r²SCAN molecular dynamics predicts that the recoil ejection of O from the surface of clean monoclinic HfO2(-111) surface (O atom 1.94 Å below the topmost atom, with 4 O-Hf bonds to the surface, 13.7 eV recoil along the outward surface normal, 1.31 nm² cell, 0 K, single trajectory) has a force pulling the O back (at 41.61 fs) of 1.47 eV/Å, a force pulling the O back (at 51.84 fs) of 0.97 eV/Å, a force pulling the O back (at 63.24 fs) of 0.57 eV/Å and a force pulling the O back (at 75.54 fs) of 0.28 eV/Å.